{"compound": "amorphous La2O3 with one added Ge atom", "system": "+2 charge state, Fermi level at the middle of the gap, averaged over supercells using the most stable site in each", "method": "DD-PBE0 on r2SCAN geometries", "remark": "not checked against measurements; a learned potential made the glass; the glass settled further in some cells; this method may prefer other sites", "solution energy relative to a free Ge atom [eV]": -4.89}
{"compound": "N replacing O, plus added H, near the interface of an amorphous Al2O3 layer on amorphous InGaZnO4", "system": "depth in a-InGaZnO4 = 6.5 Å, relative to interface 1", "method": "HSE06", "remark": "one site in one model; includes a wider rearrangement of the stack; its depth differs with its charge; not checked against measurements", "energy released on binding a free H atom, with the defect in charge state +1 both before and after [eV]": 2.31}
{"compound": "hydroxylated β-Ga2O3(010) surface with 5.8 terminal and 5.8 bridging OH groups per nm²", "system": "C atom (in C6H18N3Zr; bonded to 3 H and N; one of 6 alike) of the adsorbed product of the step O-H* + Zr(NMe2)4 → O-Zr(NMe2)3* + HNMe2, at a coverage of 0.73/nm²", "method": "HSE06 ΔSCF on r2SCAN+rVV10 geometries", "remark": "its lab check passed, but had no case like this; the product may have lower forms", "BE(C 1s) relative to E_vac of the surface prior to adsorption (single-line experimental calibration) [eV]": 290.17}
{"compound": "rutile MgF2", "space_group": "#136", "system": "Cd at the Mg position (CdMg)", "method": "G₀W₀@r2SCAN + r2SCAN relaxation energies", "remark": "may be too deep; the host's gap may be too narrow; not converged with the cell's size; not checked against measurements", "charge-state transition level (0/-2) referenced to the VBM [eV]": 10.88}